Computed values

Y2CoNi4Sn3 (space group P-4m2)
functional: rMGGAC
density of states within about 0.2 eV of the Fermi level: 0.699 states/eV per atom
spin polarisation near the Fermi level: -2.40 %
largest spin moment on one atom: 1.958 μB

Hf₃Co₃Cu₄ (space group P3m1)
functional: PBEsol
density of states within about 0.2 eV of the Fermi level: 1.004 states/eV per atom
spin polarisation near the Fermi level: -41.60 %
largest spin moment on one atom: 1.755 μB

Ba₂PtO₂F₂ (space group I4/mmm), biaxially strained by -2.4% in the (110) plane
functional: PBEsol
density of states within about 0.2 eV of the Fermi level: 0.417 states/eV per atom
energy relative to the unstrained cell: 9.697 meV/atom
mean in-plane stress, positive in tension: -3.634 GPa

BaCaSnBiO6 (space group F-43m), on the lattice of BaSrSnBiO6
functional: rSCAN
density of states within about 0.2 eV of the Fermi level: 0.109 states/eV per atom

ZrSnSSe₃ (space group Cm)
functional: optPBE-vdW
density of states within about 0.2 eV of the Fermi level: 0.228 states/eV per atom

TaAsSe (space group P4/nmm)
functional: HSE06
density of states within about 0.2 eV of the Fermi level: 0.435 states/eV per atom

ordered Sb₃Te₀.₅Se₁.₅ (space group Pm)
functional: WC
density of states within about 0.2 eV of the Fermi level: 0.447 states/eV per atom

TiTe3 (space group P4/mmm), +2% biaxial strain in the (110) plane, other dimensions held
functional: r2SCAN
density of states within about 0.2 eV of the Fermi level: 0.510 states/eV per atom
mean Fermi velocity: 7.563 10⁵ m/s
spin polarisation near the Fermi level: 47.85 %
largest spin moment on one atom: 1.648 μB
energy relative to the unstrained cell: 9.673 meV/atom
mean in-plane stress, positive in tension: 2.553 GPa

Ti2FeIr2PdTl2 (space group P-4m2)
functional: r2SCAN
density of states within about 0.2 eV of the Fermi level: 0.420 states/eV per atom
shear modulus (Hill average): 71.06 GPa
Young's modulus (Hill average): 189.5 GPa
elastic constant C11: 248.3 GPa
elastic constant C12: 149.9 GPa
elastic constant C13: 162.8 GPa

diiron silicide (Fe₂Si) (space group P-3m1), -1.6% [0001] uniaxial strain
functional: r2SCAN
remark: doubtful
density of states within about 0.2 eV of the Fermi level: 0.355 states/eV per atom
spin polarisation near the Fermi level: 76.03 %
largest spin moment on one atom: 2.755 μB

Fe₃CoSi₄ (space group R3)
functional: vdW-DF-cx
density of states within about 0.2 eV of the Fermi level: 0.808 states/eV per atom
spin polarisation near the Fermi level: 11.99 %
largest spin moment on one atom: 0.506 μB

LaCuGa3 (space group I4mm), +2% uniaxial strain along [110], other dimensions held
functional: PBEsol
density of states within about 0.2 eV of the Fermi level: 0.326 states/eV per atom
energy relative to the unstrained cell: 2.731 meV/atom